Task: estimate the PBEsol on HSE06 geometries result for an O vacancy with 2 N in place of 2 O beside it (charge 0; 1.0 Å into the amorphous InGaZnO4 from the interface; nearest its centre are In at 2.1 Å, In at 2.5 Å and N at 2.5 Å) in a stack of amorphous InGaZnO4 capped with amorphous SiO2 (remark: atoms' shifts narrowly missed their lab check; one small model of the interface; includes a wider rearrangement of the stack).
Answer: initial-state shift in the 3d binding energy of one indium atom caused by the defect centered 2.1 Å away 0.39 eV, initial-state shift in the 3d binding energy of one indium atom caused by the defect centered 2.5 Å away 0.24 eV, initial-state shift in the 2p binding energy of one zinc atom caused by the defect centered 2.6 Å away -0.03 eV, initial-state shift in the 1s binding energy of one oxygen atom caused by the defect centered 2.9 Å away -0.43 eV, initial-state shift in the 1s binding energy of one oxygen atom caused by the defect centered 3.1 Å away -0.39 eV and initial-state shift in the 2p binding energy of one silicon atom caused by the defect centered 3.3 Å away -0.57 eV

Task: estimate the rev-vdW-DF2 result for the reaction Ru(acac)3* → Ru(CH3C(O)CC(CH3)O)(acac)2* + H* on Al-terminated RuAl(100) precovered with 11.2 H per nm² (1.61 nm² cell, acac: acetylacetonate) (remark: this method missed its lab check on clean surfaces' barriers; the barrier may be far too high, as the path may not begin at the reactant's lowest pose; any barrier to entering the layer is left out).
Answer: transition-state level on the energy profile, with the gas-phase reactant as zero -2.70 eV

Q: What does RPBE give for diffusion of the pair of substitutional S and a vacancy on Si sites along the (211) twin boundary in C11b WSi2 (remark: not checked against measurements)?
A: The segregation energy referenced to the identical defect in bulk WSi2 (negative values favor segregation) is -1.25 eV.

Q: What does PBEsol ΔSCF on r2SCAN+rVV10 geometries give for a Si atom (bonded to 2 H, and to N of the surface) of intact adsorbed SiH2 on bare, unpassivated (100) TiN (surface coverage 0.86 nm⁻²) (remark: its lab check passed, but had no case like this)?
A: The Si 2p3/2 BE (vs. E_F, one-point calibration to experiment) is 100.53 eV.